Calculated properties

Task: estimate the optB88-vdW//rev-vdW-DF2 result for the dissociation of adsorbed CF₂ into adsorbed CF and F on C-precovered Ru(0001) (3.9 C atoms per nm²) (slab cell with a surface area of 1.02 nm²) (remark: not checked against measurements; the search may have missed a lower arrangement of the layer).
Answer: reaction energy (each species adsorbed separately) -0.60 eV

Q: What does r2SCAN+rVV10//rev-vdW-DF2 give for the reaction Mo(cyclo[CCHCHCHCHCH])(C6H6)* → Mo(C6H6)* + cyclo[CCHCHCHCHCH]* on Mo(321) (remark: this method puts whole depositions too far uphill)?
A: The reaction energy (each species adsorbed separately) is -0.20 eV.

Task: estimate the optB88-vdW//rev-vdW-DF2 result for surface decomposition of CNH* to CN* + H* on the Si termination of NbSi₂(101̄2) (remark: not checked against measurements).
Answer: reaction energy (each species adsorbed separately) 0.23 eV

Q: What does RPBE//rev-vdW-DF2 give for the reaction AlH2(Cp)* → AlH2* + (Cp)* on Al-terminated γ-TiAl(110) (remark: this method puts whole depositions too far uphill; a bond is so stretched that an adsorbate may be little more than its pieces)?
A: The reaction energy (each species adsorbed separately) is 0.41 eV.

Task: estimate the RPBE//r2SCAN+rVV10 result for the reaction F* + H* → HF (ligand's removal by adsorbed hydrogen; following HF → F* + H*) on bare Rh(111) facet (in-plane supercell area 0.99 nm²) (remark: not checked against measurements; its electronic state is in doubt; r2SCAN+rVV10's magnetism here may be an artefact).
Answer: reaction energy (to the separated products) -0.13 eV, reaction energy (to the adsorbed products, before desorption) -0.05 eV and desorption energy of the gaseous product -0.08 eV

Task: estimate the rev-vdW-DF2//r2SCAN+rVV10 result for the reaction MoCl5 → MoCl4* + Cl* at a full inhibitor layer of aniline (bound by aniline → C6H6N* + H*; 4.5 per nm²), less one molecule per cell, on bare (001) face of TiSi₂ in the C54 structure (Strukturbericht notation) (in-plane cell area 1.57 nm²) (remark: not checked against measurements; its electronic state is in doubt; the inhibitors move aside, over an unknown barrier; the slab has a lower form).
Answer: reaction energy (from the separated reactants to the adsorbed products) -2.23 eV

Task: estimate the optB88-vdW//r2SCAN+rVV10 result for the reaction HfCl4 → HfCl3* + Cl* at a full inhibitor layer of trimethoxy(propyl)silane (bound by Si(nPr)(OMe)3 + H* → SiC5H13O2* + CH4O; 2.5 per nm²) on amorphous HfO₂ with 6.7 OH/nm² (in-plane cell area 1.19 nm²) (remark: not checked against measurements; in the adsorbed product the ligand only bridges to the surface; one patch of a glass that a learned potential made).
Answer: reaction energy (from the separated reactants to the adsorbed products) -1.36 eV

Q: What does rev-vdW-DF2 give for the reaction SiClOC(CH3)(CHC(CH3)(O))* → acac* + SiCl* on Sc/Si-terminated ScSi(010) (axes c < a < b) (acac: acetylacetonate) (remark: not checked against measurements; the program warned about an electronic state; a bond is so stretched that an adsorbate may be little more than its pieces)?
A: The reaction energy (each species adsorbed separately) is -0.53 eV.

Q: What does optB88-vdW//rev-vdW-DF2 give for C₂H₆* → 2 CH₃* on Co/Si-terminated CoSi(100) (remark: not checked against measurements)?
A: The reaction energy (each species adsorbed separately) is 0.04 eV.

Task: estimate the r2SCAN+rVV10//rev-vdW-DF2 result for the dissociation of adsorbed Cp into adsorbed cyclo[CCHCHCHCH] and an adsorbed H atom on W(110) (remark: not checked against measurements).
Answer: reaction energy (each species adsorbed separately) -0.45 eV

Task: estimate the r2SCAN+rVV10//rev-vdW-DF2 result for the dissociation of adsorbed SiCl₃F into adsorbed SiCl₃ and F on Mo/Si-terminated tetragonal MoSi₂(110) (remark: not checked against measurements).
Answer: reaction energy (each species adsorbed separately) 0.46 eV

Task: estimate the r2SCAN+rVV10//rev-vdW-DF2 result for the conversion of HF* to F* + H* on a δ-Ni₂Si(100) slab terminated by its Ni layer (bulk axes b < a < c) (remark: not checked against measurements).
Answer: reaction energy (each species adsorbed separately) -0.85 eV

Task: estimate the rev-vdW-DF2 result for splitting of chemisorbed CHNH₂ into adsorbed CHNH and a hydrogen adatom on Al-terminated θ-CuAl₂(001) (remark: not checked against measurements).
Answer: reaction energy (each species adsorbed separately) 0.43 eV

Q: What does optB88-vdW//rev-vdW-DF2 give for Al(N(CH₃)₂)* → Al* + N(CH₃)₂* on Al/Rh-terminated RhAl(110) (remark: this method puts whole depositions too far uphill)?
A: The reaction energy (each species adsorbed separately) is 0.84 eV.

Q: What does RPBE//rev-vdW-DF2 give for the decomposition of surface-bound CF₂C(O)O to surface-bound CFC(O)O and fluorine adatom on Ir(111) (remark: not checked against measurements)?
A: The reaction energy (each species adsorbed separately) is -0.25 eV.

Q: What does r2SCAN+rVV10 give for the reaction OH* + imidazole → N2C3H3* + H2O on amorphous Al2O3 with 7.2 OH per nm² (1.11 nm² cell) (remark: not checked against measurements; one patch of a glass that a learned potential made; other bonds change too; the slab has a lower form)?
A: The reaction energy (from the separated reactants to the adsorbed products) is -0.12 eV, the reaction energy (from the separated reactants to the separated products) is 0.93 eV and the desorption energy of the gaseous product is 1.05 eV.